Simulation summary

With r²SCAN, we obtain for Al3YO6 (R3, No. 146) (+2.25% strain along the [0001] axis, no transverse cell relaxation) a static permittivity of 13.8.